Simulation summary

## ordered Hf₀.₅Zr₁.₅In (P-3m1, trigonal)
revTPSS results
electronic density of states near the Fermi level (within about 0.4 eV): 1.036 states/eV per atom

## Nb₃MoC₂N₂ (P3m1, trigonal)
DFT-HSE06 results
V/N: 10.7 Å^3/atom

## AlZn₃Ca₂ (Cm, monoclinic)
PET-OMAD-S (machine-learned potential) results
G_VRH: 28.24 GPa
isotropic Young's modulus in the Voigt–Reuss–Hill (VRH) scheme: 70.99 GPa
νH: 0.257
longitudinal wave velocity of the polycrystalline aggregate: 4.597 km/s
polycrystalline shear wave velocity: 2.629 km/s
Debye temperature derived from elastic moduli: 317.5 K

## ordered Ga₀.₈₇₅Al₀.₁₂₅N (P3m1, trigonal)
mBJ results
computed minimum direct energy gap: 3.253 eV

## RhCu3 (P-6m2)
vdW-DF-C09 results
formation enthalpy: 0.07 eV atom⁻¹

## wurtzite magnesium telluride, +3% (0001) biaxial strain
DFT-HSE06 results
computed band gap: 2.94 eV
experiment: unstrained MgTe (β, wurtzite, P63mc): band gap 3.49 eV (direct)

## Al₃CuAg₂ (P3m1, trigonal)
DFT-HSE06 results
V/N: 15.9 Å^3/atom

## SnBi₂CaO₆ (R3, rhombohedral), under 6 GPa
DFT-HSE06 results
computed band gap: 4.19 eV

## TaTiN2 (Pmn21)
DFT-PBEsol results
V/N: 12.4 Å^3/atom

## Hg₂Pb₃Se₃Te₂ (Cm, monoclinic), cell parameters taken from Cd₃Hg₂Se₃Te₂
evGW0@r²SCAN results
computed minimum direct energy gap: 1.329 eV

## TiVN (P4/nmm)
PET-OMat-S (machine-learned potential) results
V/N: 11.2 Å^3/atom

## Zn₄CoMn (P4/mmm, tetragonal)
DFT-HSE06 results
computed band gap: 0.00 eV

## InAgAuPd (I-4m2, tetragonal)
r²SCAN+rVV10 results
formation enthalpy: -0.30 eV atom⁻¹

## LiAgAl2 (P4/mmm)
DFT-PBEsol results
remark: doubtful: the cell is unstable against strain in DFT
elastic constant C11: 59.47 GPa
elastic constant C12: 86.60 GPa
elastic constant C13: 57.41 GPa
elastic constant C33: 92.81 GPa
elastic constant C44: 46.21 GPa

## In2GaAl3P6 (C222)
DFT-r2SCAN results
hole effective mass mh* harmonically averaged over directions: 0.294 m0

## Sn₂AlGaCo₄ (Pmmm, orthorhombic)
DFT-r2SCAN results
remark: without LO-TO splitting
highest-frequency Γ mode without LO–TO splitting: 301 cm^-1